DFT results

Crystal & Symmetry & Method & Result \\
\hline
monoclinic Li5TaO5 & C2/m & r2SCAN & average phonon frequency of the Li atoms 399 cm⁻¹; average phonon frequency of the Ta atoms 176 cm⁻¹; average phonon frequency of the O atoms 425 cm⁻¹ \\
rhombohedral ZnIrF6 & R-3 & r2SCAN & average phonon frequency of the Zn atoms 180 cm⁻¹; average phonon frequency of the Ir atoms 194 cm⁻¹; average phonon frequency of the F atoms 309 cm⁻¹ \\
rhombohedral YMg2Ni9 & R-3m & r2SCAN & average phonon frequency of the Y atoms 142 cm⁻¹; average phonon frequency of the Mg atoms 233 cm⁻¹; average phonon frequency of the Ni atoms 195 cm⁻¹ \\
monoclinic CuWO3F2 & P21/m & r2SCAN & average phonon frequency of the Cu atoms 210 cm⁻¹; average phonon frequency of the W atoms 209 cm⁻¹; average phonon frequency of the O atoms 484 cm⁻¹; average phonon frequency of the F atoms 303 cm⁻¹ \\
monoclinic K3NaTh2O6 & C2/c & r2SCAN & average phonon frequency of the K atoms 133 cm⁻¹; average phonon frequency of the Na atoms 153 cm⁻¹; average phonon frequency of the Th atoms 129 cm⁻¹; average phonon frequency of the O atoms 323 cm⁻¹ \\
monoclinic BiS2 & C2/m & r²SCAN+rVV10 & average phonon frequency of the Bi atoms 73 cm⁻¹; average phonon frequency of the S atoms 224 cm⁻¹ \\
silinaite (NaLiSi2O5·2H2O) & - & r2SCAN & average phonon frequency of the Na atoms 176 cm⁻¹; average phonon frequency of the Li atoms 418 cm⁻¹; average phonon frequency of the H atoms 1707 cm⁻¹; average phonon frequency of the Si atoms 598 cm⁻¹; average phonon frequency of the O atoms 467 cm⁻¹ \\
zinc-blende CdSe & - & r²SCAN+rVV10 & average phonon frequency of the Cd atoms 99 cm⁻¹; average phonon frequency of the Se atoms 148 cm⁻¹ \\
Chevrel-phase YMo6S8 & R-3 & r2SCAN & average phonon frequency of the Y atoms 74 cm⁻¹; average phonon frequency of the Mo atoms 227 cm⁻¹; average phonon frequency of the S atoms 277 cm⁻¹ \\
Er3NiAl3Ge2 & P-62m & r2SCAN & average phonon frequency of the Er atoms 110 cm⁻¹; average phonon frequency of the Ni atoms 157 cm⁻¹; average phonon frequency of the Al atoms 249 cm⁻¹; average phonon frequency of the Ge atoms 167 cm⁻¹ \\
vlodavetsite (Ca2Al(SO4)2ClF2·4H2O) & - & r2SCAN & average phonon frequency of the F atoms 304 cm⁻¹ \\
Li7SbO6 & R3 & r2SCAN & average phonon frequency of the Li atoms 438 cm⁻¹; average phonon frequency of the Sb atoms 238 cm⁻¹; average phonon frequency of the O atoms 425 cm⁻¹ \\